According to r2SCAN meta-GGA, SiGe (F-43m) with Pb replacing 1.56% of the Si atoms (3.7×10²⁰ cm⁻³) (neutral dopants periodically arranged in the ordered alloy, cell fixed to the undoped r2SCAN one, site point group -43m) (remark: not checked against measurements) has a mean nearest-neighbor distance of Pb of 2.615 Å, a displacement of Pb from the lattice site of 0.00 Å and a mean nearest-neighbor distance of the replaced atom in the undoped host of 2.402 Å.